Computed values

| Compound | Symmetry | Case | Method | Result | observed |
|---|---|---|---|---|---|
| Sr₂CuInO₃S | P4/nmm | - | r²SCAN | volume per atom 16.2 Å3/atom | - |
| monoclinic HfO₂ | - | La(Hf)-Si(Hf) | r²SCAN | trap level E_t − E_v (0/−1) 0.65 eV | - |
| (010) In₄As₃P surface | Pmm2 | terminated by InP over InAs, from the bulk band edges | r2SCAN+rVV10 | E_vac − E_VBM 5.16 eV | - |
| BaNb2O6 | Pmma | (100) surface, ending in half a plane of BaO over O | r²SCAN | mean in-plane tensile surface stress 0.7 N/m | - |
| ZnTe | - | Li(Zn) | r2SCAN+rVV10 with HSE06 band edges | trap level E_t − E_v (0/−1) 0.07 eV; trap depth E_c − E_t (0/−1) 2.25 eV | ZnTe (F-43m): defect level above the valence band 0.0605 eV (for Li, acceptor) |
| double perovskite Y₂CoMnO₆ | - | V(O)⁰, Wyckoff 4e, x = 0.15, y = 0.19, z = 0.45, oxygen-rich growth conditions | r2SCAN+U | E_f 4.38 eV | - |
| quadruple perovskite CaCu₃Mn₄O₁₂ | Im3̄ | - | r²SCAN | E_above_hull 0.0 meV per atom; cohesion energy 4.85 eV atom⁻¹; ρ_calc 5.76 g/cc | - |
| (110) Cd₂SnSiAs₄ surface | I4̄ | terminated by CdSiAs₂ over As, from the bulk band edges | HSE | EA 4.48 eV | - |
| Mg₃HgS₄ | P4̄3m | S(Hg) | r2SCAN with HSE06 band edges | emission FWHM at 300 K for electron capture in charge state +1 0.50 eV | - |
| monoclinic Ga₂O₃ | - | Ca(Ga)-N(O) | r²SCAN | metastable trap level E_t − E_v (+3/+2) 0.29 eV; metastable trap level E_t − E_v (0/−1) 1.17 eV | - |
| (0001) CoPdSb₂ surface | P3̄m1 | terminated by a half layer of Pd over Sb | r²SCAN | surface energy γ 1.16 J/m^2 | - |
| (112̄0) NiSnO₃ surface | R3c | terminated by O over 2 O, from the bulk band edges | r2SCAN+U | E_vac − E_VBM 7.62 eV | - |